Calculated properties

| Crystal | Symmetry | Case | Method | Remark | Result |
|---|---|---|---|---|---|
| Li/Ga co-substituted wurtzite ZnO with cation-site fractions of 25% Li and 25% Ga | - | zero stress, single Zn$_{24}$Li$_{12}$Ga$_{12}$O$_{48}$ SQS, lowest-energy unconstrained switching path found, 48 f.u. reversed | r2SCAN+rVV10 | - | volume per cation site (at the transition state) 22.84 Å³; c/a ratio (at the transition state) 1.594; calculated band gap (at the transition state) 1.03 eV |
| Al3Sc | Pm-3m | L12 structure, in shear on (001) along [100], other stresses relaxed | DFT (r2SCAN) | - | strain energy (at 1.4% shear strain) 0.9 meV/atom; strain energy (at 3.5% shear strain) 5.6 meV/atom; strain energy (at 7% shear strain) 21.3 meV/atom; strain energy (at 10.5% shear strain) 45.9 meV/atom; strain energy (at 14% shear strain) 75.9 meV/atom; strain energy (at 17.5% shear strain) 108.4 meV/atom |
| surface dissociation step RuH(PF$_3$)$_3$* + * → Ru(PF$_3$)$_3$* + H* on Al/Ru-terminated RuAl(110) | - | - | r2SCAN+rVV10//rev-vdW-DF2 | the same calculation in rev-vdW-DF2 missed its lab check; the saddle has no imaginary mode on a rigid slab; the slab's lower magnetic state isn't used; the top lies below the separated reactants or products | activation barrier from the adsorbed reactant -0.01 eV |
| W segregated to the coincidence interface between Cu(111) and C-terminated 3C-SiC($\bar{1}$$\bar{1}$$\bar{1}$) | - | 0.72 nm² of interface per solute atom, surface cell ratio 13:9, relative rotation 13.9°, residual SiC strain -1.4% / -1.4% | RPBE | not checked against measurements; an idealized interface, with no sites tried inside the SiC | segregation energy from a substitutional site in bulk Cu (negative if bound) (most stable site) -0.79 eV |
| Ni3Si | Pm-3m | Ga on Ni's site, rich limits set by the pure elements or spontaneous vacancies, ignoring other compounds | DFT (r2SCAN) | not checked against measurements | solution energy (Ni-rich, Ga from bulk Ga) 0.16 eV; solution energy (Si-rich, Ga from bulk Ga) -0.42 eV |
| Au(111)/Al$_{0.67}$Sc$_{0.33}$N(0001)/Pt(111) capacitor, listed top to bottom, with wurtzite Al$_{0.67}$Sc$_{0.33}$N, short-circuited | - | 8 cation planes thick, ordered alloy with zigzag chains of the rarer cation, fcc Pt and fcc Au strained to fit the film, abrupt single-domain model, polarized away from the top interface, at the interface that the polarization points away from | r2SCAN+rVV10 | not checked against measurements | areal density of contacts from the film's N to the electrode's Au 7.2 per nm²; shortest length of contacts from the film's N to the electrode's Au 2.20 Å; mean length of contacts from the film's N to the electrode's Au 2.21 Å; areal density of contacts from the film's Sc to the electrode's Au 3.6 per nm²; shortest length of contacts from the film's Sc to the electrode's Au 2.90 Å; mean length of contacts from the film's Sc to the electrode's Au 2.90 Å |
| Ga7AlAs8 | F-43m | Mg on Al's site, an ordered alloy, with the pure elements as reservoirs | hybrid DFT (HSE06) | not checked against measurements | formation energy with Fermi level in mid gap 0.48 eV; most stable charge with Fermi level in mid gap -1 e; formation energy with Fermi level at valence band top (charge -1) 1.22 eV |
| amorphous oxide with a metal composition of In:Ga:Zn = 2:3:1 | - | O atom (bonded to 1 In and 2 Ga at 1.85 to 2.23 Å), defect-free, melt-quenched sample 4 | DFT (r2SCAN) | such values missed their lab check; a learned potential made the glass | quadrupole coupling C_Q of ¹⁷O 4.56 MHz; field-gradient asymmetry η 0.69 |
| gaseous Co(C7H10N2)2(C8H5F3NO)2 (C7H10N2 has SMILES CN(C)c1ccncc1, C8H5F3NO has SMILES [O-]C(=Cc1ccccn1)C(F)(F)F) | - | from the P$\bar{1}$ crystal, 1 f.u. per primitive cell | rev-vdW-DF2 | a free molecule has an imaginary mode | dipole moment 0.00 D |
| alpha-Al$_2$O$_3$ | #167 | C-on-O substitution ($\mathrm{C_{O}}$), M$_{tot}$ = 2 μ_B at q = 0, M$_{tot}$ = 1 μ_B at q = -1 | HISS | this method missed its lab check | transition level above valence band (0/-1) 4.42 eV; transition level below conduction band (0/-1) 5.02 eV |
| the gas-phase ligand exchange Al(CH3)2Cl + SiH(CH3)3 → AlH(CH3)Cl + Si(CH3)4 | - | - | CCSD(T)//ωB97X-D3(BJ) | not checked against measurements | reaction enthalpy at 298 K 1.8 kJ/mol |
| an O vacancy with added NH near the interface of amorphous HfO2 on amorphous InGaZn4O7 | - | 0.2 Å into the amorphous HfO2 from interface 1 | hybrid DFT (HSE06) | one site in one model; the passivant doesn't stay bonded at the defect; the defect moves or rebonds away from this site; this method missed its lab check | isotropic N-14 hyperfine coupling of the atom with the most spin (charge state +5) 15.1 MHz |